1. cubic calcium fluoride, chlorine interstitial: r2SCAN meta-GGA (remark: the guest may have taken a host atom's site) shortest Cl–F bond length, q = +3 1.80 Å